Task: estimate the PBE+D3 result for a neutral Sb-on-Se antisite (6-fold site) in BiSb3Se2Te4 in Cm, #8 (pure-element reservoirs, 30-atom supercell) (remark: doubtful: it includes the strain energy of another functional's geometry).
Answer: formation energy 1.34 eV

Q: What does PET-OMAD-S (machine-learned potential) give for a neutral interstitial B atom in rutile IrO2 (24-site supercell, μ_Ir at the Ir-rich limit)?
A: The formation energy is 0.10 eV.